## wurtzite GaN (space group #186), native Ga interstitial (Ga_i), minimum-energy configuration at every charge state
DFT (r2SCAN) results
remark: not checked against measurements
lowest principal value of the elastic dipole (positive if it expands the crystal) (charge +3, Fermi level at the valence band top): 13.4 eV
middle principal value of the elastic dipole (positive if it expands the crystal) (charge +3, Fermi level at the valence band top): 22.9 eV
highest principal value of the elastic dipole (positive if it expands the crystal) (charge +3, Fermi level at the valence band top): 22.9 eV

## dissociation of adsorbed HCOOH into adsorbed COOH and H on Mo(111)
harmonic transition-state theory on rev-vdW-DF2 results
remark: this method missed its lab check on barriers
log10 of the forward rate constant in s⁻¹ (200 °C): 9.8
log10 of the forward rate constant in s⁻¹ (300 °C): 10.3
log10 of the forward rate constant in s⁻¹ (400 °C): 10.7
log10 of the backward rate constant in s⁻¹ (300 °C, per site at unit coverages): 6.3
log10 of the reaction probability per collision from the gas (300 °C): 0.0

## a-Al2O3 with a surface OH coverage of 7.2 per nm², reaction ethanedithiol → C2H5S2* + H* (by S-H scission; ethanedithiol = 1,2-ethanedithiol), supercell area of 1.11 nm²
ωB97M-V//r2SCAN+rVV10 results
remark: r2SCAN+rVV10 missed its lab check on barriers; one patch of a glass that a learned potential made; the slab has a lower form
activation barrier (from the adsorbed state): 0.80 eV
transition-state energy (relative to the separated reactants): -0.17 eV

## Mo vacancy on Al-terminated C2/m Al8Mo3(100), ideally cleaved surface, lowest-energy termination, cell angle β = 101°
DFT-PBEsol results
remark: not checked against measurements
effective formation energy (against the bulk, stoichiometric crystal at 300 °C): 0.39 eV

## 5-layer stack of WSe2 in AbA BcB CaC AcA CaC stacking, sites labeled bottom to top, uppercase for anions and lowercase for cations
optB86b-vdW results
remark: not checked against measurements
valence band maximum relative to the vacuum above: -5.066 eV
conduction band minimum relative to the vacuum above: -4.002 eV

## wurtzite-type Al0.67Sc0.33N with zinc substituted on 8.33% and silicon on 8.33% of the cation sites, zero pressure, one Al24Sc16Si4Zn4N48 SQS, single-domain state
r2SCAN+rVV10 results
clamped-ion piezoelectric constant e33: -0.59 C/m²
internal-strain part of the piezoelectric constant e33: 3.10 C/m²
clamped-ion elastic constant C33: 373 GPa

## reaction Ni(Cp)* → Ni(cyclo[CCHCHCHCH])* + H* on Al/Ni-terminated NiAl(110)
rev-vdW-DF2 results
C-H distance in the transition state (breaking bond): 1.77 Å
magnitude of the transition state's imaginary frequency (rigid slab): 574 cm-1
net Bader charge on the adsorbate in the transition state: -1.23 e
zero-point correction to the forward barrier: -0.18 eV

## antipolar orthorhombic (Pbca) ZrO2 with Gd on 6.25% of the cation sites, Ce on 3.12% of the cation sites and compensating vacancies on 1.56% of the O sites, stress-free, one quasi-random Zr29Gd2CeO63 cell
DFT-PBEsol results
remark: not checked against measurements; 4f levels left out
calculated band gap (counting any defect levels): 2.08 eV

## gas-phase reaction Fe(C2H4)(CO)4 → Fe(C2H4)(CO)3 + CO
a collision-limit estimate on r2SCAN-D4//PBE0-D3(BJ) results
remark: not checked against measurements; a ground state's spin is unsure
log10 of an upper bound on the high-pressure rate constant in s⁻¹ (200 °C): 1.1
log10 of an upper bound on the high-pressure rate constant in s⁻¹ (300 °C): 4.3
log10 of an upper bound on the high-pressure rate constant in s⁻¹ (400 °C): 6.6

## gas-phase dissociative electron attachment e⁻ + HfI(NMe2)3 → HfI(NMe2)2⁻ + NMe2
PBE0-D3(BJ)//ωB97X-D3(BJ) results
remark: not checked against measurements
thermochemical threshold energy at 0 K: 3.71 eV

## a free-standing (100) film of 6 cation layers cut from β (C2/m) Ga2O3, indexed on a 12.2 × 3.0 × 5.8 Å cell, 2×1 cell, with 1 × (O replaced by 2 F) on each face per 35 Å² cell
PBEsol on r2SCAN+rVV10 geometries results
remark: not checked against measurements
surface energy (mean of both faces, relative to the crystal and free HF and H2O at 0 K): 0.43 J/m2
energy relative to the bulk β (C2/m) phase and free HF and H2O at 0 K: 79.1 meV per cation
energy change from the bare film (per O replaced by 2 F, taking up HF and giving off H2O, negative if favorable): -0.352 eV
magnitude of the difference between its faces' vacuum levels: 0.00 eV

## zinc-blende GaAs (space group #216), vacancy-assisted diffusion of substitutional Sn on Ga sites, path: the lowest for long-range travel, charge -2
DFT (r2SCAN) results
remark: a rival form or path lies close; this method missed its lab check
migration volume (positive if pressure raises the barrier): 2.2 Å³
slope of the migration barrier with tensile biaxial strain in the (001) plane (minimum over orientations): -63 meV/%
slope of the migration barrier with tensile biaxial strain in the (001) plane (maximum over orientations): 76 meV/%
slope of the migration barrier with tensile strain under uniaxial stress along [110] (minimum over orientations): -33 meV/%
slope of the migration barrier with tensile strain under uniaxial stress along [110] (maximum over orientations): 53 meV/%

## amorphous In2O3, In atom (bonded to 4 O; 3.03 Å from the defect) at interstitial H (charge -1; as H on metal; nearest metals In at 1.7 Å, In at 2.0 Å, In at 3.0 Å, In at 3.1 Å and In at 3.1 Å)
DFT (r2SCAN) results
remark: such values missed their lab check, which had only other elements; a learned potential made the glass; usually not the lowest form at this charge; includes a lasting rearrangement of the glass
quadrupole coupling C_Q of ¹¹⁵In: -159 MHz
field-gradient asymmetry η: 0.23

## gas-phase dissociative ionization e⁻ + AsH2(OMe) → AsH2⁺ + OCH3 + 2 e⁻
r2SCAN-D4//ωB97X-D3(BJ) results
remark: not checked against measurements
thermochemical threshold energy at 0 K: 12.26 eV

## reaction SiH2(SH)(g) + e⁻ → SiH2⁻(g) + SH(g)
PBE0-D3(BJ)//ωB97X-D3(BJ) results
remark: not checked against measurements
thermochemical threshold energy at 0 K: 1.82 eV

## Σ5 (310)[001] symmetric tilt GB in CsCl-type RuAl with Ni on Al sites, 1.18 at/nm² of solute
DFT-PBEsol results
remark: not checked against measurements
segregation energy from the same sort of site in bulk RuAl (negative if bound) (most stable site): -0.58 eV

## an adlayer of BH on Ru(10-11), 0.93 nm² cell
RPBE//rev-vdW-DF2 results
mean formation energy per adsorbate (1.1 per nm², against BH3(g) and H2(g)): -2.09 eV
mean formation energy per adsorbate (4.3 per nm², against BH3(g) and H2(g)): -1.98 eV
mean formation energy per adsorbate (7.6 per nm², against BH3(g) and H2(g)): -1.84 eV
mean formation energy per adsorbate (9.7 per nm², against BH3(g) and H2(g)): -1.76 eV
mean formation energy per adsorbate (11.9 per nm², against BH3(g) and H2(g)): -1.70 eV
mean formation energy per adsorbate (15.1 per nm², against BH3(g) and H2(g)): -1.63 eV

## unimolecular decomposition of the isolated, weakly bound AuCl(NH3)⁻ complex to AuCl⁻ and NH3
ωB97M-V//ωB97X-D3(BJ) results
remark: not checked against measurements
dissociation energy at 0 K: 0.28 eV

## monoclinic HfO2, substitutional Ru impurity at the Hf site (RuHf), spin magnetic moments of 0 and 1 μB in charge states -2 and -3, respectively
HISS results
remark: a lower electronic state was found; one charge is never the lowest (negative U); the carrier changes its orbital on the way; one vibration describes it poorly; from an extrapolated curve; such barriers missed their lab check, and real ones can be far lower
Marcus capture barrier (electron capture at charge -2): 0.42 eV

## the reaction CCN* → CN* + C* on Si-terminated NbSi2(10-12)
optB88-vdW//rev-vdW-DF2 results
remark: not checked against measurements; the surface itself rearranges
reaction energy (each species adsorbed separately): 0.66 eV

## SiCl2I adsorbed at the Ru/Si-terminated (110) face of CsCl-type RuSi
rev-vdW-DF2 results
net Bader charge on the adsorbate: -0.04 e
work function change on adsorption (one adsorbate per 0.97 nm²): 0.21 eV
highest harmonic wavenumber of the adsorbate: 499 cm-1

## gas-phase dissociative ionization e⁻ + SbPhCl2 → SbCl2 + Ph⁺ + 2 e⁻
ωB97M-V//ωB97X-D3(BJ) results
remark: not checked against measurements
thermochemical threshold energy at 0 K: 11.00 eV

## β-Si3N4(0001) with 6.0 F and 6.0 NH per nm², recoil ejection of NH from the surface, NH with 2 N-Si bonds to the surface given 12.06 eV of translational energy straight out along the normal, its N starting 1.32 Å under the highest atom, single run in a 1.50 nm² cell at 0 K
r2SCAN molecular dynamics results
rise of the NH (at 65.06 fs): 3.51 Å
rise of the NH (at 84.9 fs): 4.01 Å
rise of the NH (at 105.01 fs): 4.51 Å

## Ge–H bond-breaking reaction of Ge(SiH3)2F–H, a cluster model for SiGe, with HF2⁻(aq), microsolvated by 3 extra waters, 1 mol/L etchant, associative route, not the most favorable path found
r2SCAN-D4/SMD//B3LYP-D4 results
remark: this method missed its lab check; rough, as a constrained structure stands in for a saddle; ωB97M-V's barriers for Ge and SiGe are far above those from measured etch rates
Gibbs energy barrier at 25 °C (largest rise from the reactants or any minimum reached first): 101.8 kJ/mol

## gas-phase reaction Al(CH3CH(CH2)CH3)2(EtCp) → Al(EtCp) + CH3CH(CH3)CH2CH2CH(CH3)CH3
CCSD(T)//PBE0-D3(BJ) results
remark: not checked against measurements
reaction enthalpy at 298 K: 29.5 kJ/mol

## clean (110) facet of W, HfCl4 adsorbed on a full inhibitor layer of diethyl disulfide (bound by Et2S2 → 2 C2H5S*; 2.7 per nm²), 1.48 nm² supercell, gas pressure 10 Pa
transition-state theory on r2SCAN+rVV10 results
remark: not checked against measurements; with estimated vibrations
log10 of the equilibrium fractional coverage by the intact molecule, ignoring reactions (250 °C): -9.1

## amorphous In-Ga-Zn oxide (In:Ga:Zn = 4:2:3), O atom (bonded to 1 In and 2 Ga; 3.06 Å from the defect) at an O vacancy holding one H (charge +1; as H on metal; the missing O was bonded to 2 In and 1 Zn; nearest metals In at 2.0 Å, Zn at 2.1 Å, In at 2.1 Å, Ga at 3.5 Å and In at 3.5 Å)
LAK on r2SCAN geometries results
remark: such values missed their lab check; a learned potential made the glass
quadrupole coupling C_Q of ¹⁷O: 5.08 MHz

## Ca2Cu6P5 (space group I4/mmm), r2SCAN structure
HSE06 + Boltzmann transport with a constant mean free path results
remark: not checked against measurements
transverse orbital magnetoresistance Δρ/ρ (averaged over three axes, with field times mean free path at 100 T nm): 3.2 %
transverse orbital magnetoresistance Δρ/ρ (averaged over three axes, with field times mean free path at 1000 T nm): 78 %
longitudinal orbital magnetoresistance Δρ/ρ (averaged over three axes, with field times mean free path at 100 T nm): 0.84 %
longitudinal orbital magnetoresistance Δρ/ρ (averaged over three axes, with field times mean free path at 1000 T nm): 18 %

## 4H-SiC (space group #186), O–P complex (OC–PC), minimum-energy configuration at every charge state
hybrid DFT (HSE06) results
remark: the pair may not be bound; not checked against measurements
change in formation energy at a hydrostatic volume change of -1.5% (charge +3, Fermi level at the valence band top): 247 meV
change in formation energy at a hydrostatic volume change of +1.5% (charge +3, Fermi level at the valence band top): -246 meV
change in formation energy at -2% biaxial strain in the (001) plane (charge +3, Fermi level at the valence band top): 883 meV
change in formation energy at +2% biaxial strain in the (001) plane (charge +3, Fermi level at the valence band top): -446 meV
change in formation energy at -1% strain under uniaxial stress along [100] in the most favourable orientation (charge +3, Fermi level at the valence band top): 304 meV
change in formation energy at +1% strain under uniaxial stress along [100] in the most favourable orientation (charge +3, Fermi level at the valence band top): -53 meV

## amorphous oxide with a metal composition of In:Ga:Zn = 4:1:1, 48 In atoms, quenched structure 4, no defects
DFT (r2SCAN) results
remark: not checked against measurements; a learned potential made the glass
mean initial-state In 1s binding-energy shift (of the 18 bonded to 5 O, relative to the mean of all): 0.12 eV
mean initial-state In 1s binding-energy shift (of the 28 bonded to 6 O, relative to the mean of all): -0.10 eV

## NiCp(NO) adsorbed on Ni-terminated δ-Ni2Si(100) (axes b < a < c)
rev-vdW-DF2 results
zero-point energy change on adsorption: -0.05 eV
net Bader charge on the adsorbate: -0.52 e
work function change on adsorption (one adsorbate per 1.05 nm²): -0.38 eV
highest harmonic wavenumber of the adsorbate: 3103 cm-1

## the reaction (Cp)* → cyclo[CCHCHCHCH]* + H* on Al/Ir-terminated IrAl(110)
harmonic transition-state theory on optB88-vdW//rev-vdW-DF2 results
remark: the same calculation in rev-vdW-DF2 missed its lab check on barriers
log10 of the forward rate constant in s⁻¹ (200 °C): 4.7
log10 of the forward rate constant in s⁻¹ (300 °C): 6.3
log10 of the forward rate constant in s⁻¹ (400 °C): 7.3
log10 of the backward rate constant in s⁻¹ (300 °C, per site at unit coverages): 7.7